[harmonic transition-state theory on RPBE//rev-vdW-DF2] reaction Ta(N(CH3)2)2(NH2)* → Ta(HN(CH3)2)(N(CH3)2)(NH)* on N-terminated ε-TaN(10-11): base-10 logarithm of the forward reaction rate constant in s⁻¹ at 200 °C = 0.9, base-10 logarithm of the forward reaction rate constant in s⁻¹ at 300 °C = 3.0, base-10 logarithm of the forward reaction rate constant in s⁻¹ at 400 °C = 4.4, log10 k_b(300 °C) in s⁻¹, backward reaction = 4.6
[RPBE] Σ25(430) STGB (rotation axis [001]) in face-centered cubic Ag (remark: the same calculation in r2SCAN missed its lab check; may depend on the cell's size): excess energy of the grain boundary per unit area = 0.338 J/m^2